First-principles data

Formula  Symmetry  System  Theory  Remark  Adsorption energy per N atom (against ½ N2, negative if bound, without zero-point energy) [eV]
cobalt monosilicide  P2<sub>1</sub>3  self-supporting film (orientation (100), thickness 1.75 nm), thickness 32 atomic layers, each face terminated by Co and Si and cut 0.87 Å above the subsurface Co/Si layer, ordered N adatoms on the top face only, areal density 5.2 nm⁻²  RPBE on rescaled r2SCAN geometries  not checked against measurements  0.39
nickel disilicide  Fm-3m  self-supporting film (orientation (111), thickness 1.24 nm), 12-atomic-layer slab, Si-terminated on both sides, unrelaxed spacing of 0.78 Å to the subsurface Ni layer, ordered N adlayer of 8 atoms/nm² on the top surface  PBEsol on rescaled r2SCAN geometries  not checked against measurements  1.20